DFT results

Task: estimate the r²SCAN result for a (010) slab of GaIn₃NAs₃ (Cm) (4.0 Å thin film).
Answer: mean NN distance 2.241 angstrom, film thickness (nucleus to nucleus) 3.236 angstrom and minimum interatomic distance 1.865 angstrom

Task: estimate the HSE result for a (110) slab of GaV₂Ti₂S₈ (Imm2) (4.8 Å thin film).
Answer: highest spin magnetic moment among all atomic sites 2.027 μB

Task: estimate the HSE result for a (010)-cut slab of IrY₂Ge (thickness: approx. 8 Å, indexing: ordered cell, substitution: Rh for outermost Ir).
Answer: workfunction 3.5 eV

Task: estimate the HSE result for the (101) surface of HfGeO4 (I41/a) (8.8 Å film).
Answer: mean NN distance 1.810 angstrom, film thickness (nucleus to nucleus) 8.231 angstrom and minimum interatomic distance 1.722 angstrom

Task: estimate the GGA-PBEsol result for a neutral Ca vacancy defect (VCa) (site 2 of 2) in ordered Ba₀.₂Ca₀.₈Te (C2/m) (periodic cell with 30 atoms).
Answer: calculated largest gap near E_F 1.389 eV and calculated energy gap between occupied and unoccupied states 0.000 eV

Task: estimate the optB88-vdW result for LaYNb2O8 (I-4) (remark: doubtful).
Answer: hole effective mass (harmonic mean over directions) 2.124 m_0

Task: estimate the r²SCAN result for a (100) slab of PdCs₂I₂Cl₄ (I4/mmm) (16.1 Å thin film).
Answer: surface energy γ 0.1 J/m^2

Q: What does r²SCAN give for a neutral native Pt interstitial (Ptᵢ) in Pt₄Ti₃Si₄ (C2/m) (periodic cell with 33 atoms)?
A: The DOS near E_F (about ±0.4 eV) is 0.541 states/eV per atom.

Task: estimate the GGA-PBEsol result for InMgSiN₃ (Cc).
Answer: mean separation ⟨d⟩ between magnesium and its 4 closest neighbors 2.095 angstrom

Q: What does MACE-MPA-0+D3(BJ) (machine-learned potential) give for PtNa₂S₂ (Immm)?
A: The cell volume per atom is 19 Å^3/atom.

Task: estimate the MS-B86bl result for a (100) slab of FeB (Cmcm) (8.5 Å thin film).
Answer: DOS near E_F (about ±0.2 eV) 0.660 states/eV per atom, DOS spin polarization near E_F -46.17 % and highest spin magnetic moment among all atomic sites 2.149 μB

Q: What does MACE-MPA-0 (machine-learned potential) give for Al₄In₃P₂As₅ (Cm)?
A: The cell volume per atom is 25 Å^3/atom.

Task: estimate the HSE result for SrNi2Si2N (I4/mmm).
Answer: DOS near E_F (about ±0.4 eV) 0.255 states/eV per atom

Task: estimate the r²SCAN result for W substituting for Si (site 1 of 2) in 4H-SiC (P63mc) (1 in 16).
Answer: net spin magnetisation per cell 2 μB

Q: What does PET-MAD-S 1.6 (machine-learned potential) give for OsRu2Pd4 (C2/m)?
A: The cell volume per atom is 14 Å^3/atom.

Q: What does r2SCAN+SOC give for TaRe3S4Te4 (R3m)?
A: The DOS near E_F (about ±0.4 eV) is 0.393 states/eV per atom.